Calculated properties

KYS2 [R-3m], (11-20) surface, 10.1 Å film by r2SCAN+D3(BJ) => EA 2.3 eV